Computed values

Cr_Si at the extrinsic Frank partial in Si (Fd-3m) (Burgers vector 1/3⟨111⟩, line along ⟨110⟩, fault plane (111), core structure: 5/7 ring, with every atom fourfold, one defect per 15.4 Å of line) was studied in DFT (r2SCAN) (remark: this method missed its lab check), where its segregation energy to the dislocation with EF at VBM + 0.16 eV, sign chosen so that positive means attraction equals 1.45 eV and its segregation energy to the dislocation with EF at VBM + 0.42 eV, sign chosen so that positive means attraction equals 1.45 eV.